DFT results

[Boltzmann equation in r2SCAN] RbLaS4 (space group P4/nbm): relative coherence contribution to the lattice thermal conductivity at 300 K (BTE, r2SCAN) = 6.04 %, ratio of maximum to minimum directional lattice thermal conductivity at 300 K from the Boltzmann transport equation with the r2SCAN functional = 2.11, r2SCAN BTE phonon thermal conductivity κph in the direction of poorest heat conduction at 300 K = 1.21 W/m-K, mean relative spectral width of the phonon modes at 300 K from Boltzmann transport theory at the r²SCAN level = 2.30 %, κl,avg (300 K, phonon BTE, r2SCAN) = 2.10 W/m-K
[r2SCAN+U] Ni3O4 (space group Cmmm): bulk modulus B = 165 GPa